[r2SCAN] Sr2Sc2O5 in C2/m: shortest Sr–neighbor distance in the first coordination shell = 2.473 angstrom, longest Sr–X distance (X = first-shell neighbor) = 2.889 angstrom
[r2SCAN] Sr5MgO6 in C2/m: shortest Sr–neighbor distance in the first coordination shell = 2.489 angstrom, longest Sr–X distance (X = first-shell neighbor) = 2.690 angstrom